Simulation summary

Calculations on orthorhombic TiSi2O6 [No. 21] (ordered, space group P2, 33% unlike pairs) with DFT-LDA yield an energy relative to the C222 order with 67% unlike pairs of 10.79 meV/atom.